First-principles data

Q: What does r2SCAN with HSE06's shift give for amorphous 62HfO2–31BaO–7Ta2O5 (mol%) (remark: a learned potential made the glass)?
A: The calculated optical gap E_opt from Tauc extrapolation is 5.33 eV and the refractive index at a wavelength of 633 nm is 1.963.

Q: What does r2SCAN with HSE06's shift give for amorphous 73.2SiO2–23.7ZrO2–3.1P2O5 (mol%) (remark: a learned potential made the glass)?
A: The calculated optical gap E_opt from Tauc extrapolation is 6.00 eV and the refractive index at a wavelength of 633 nm is 1.598.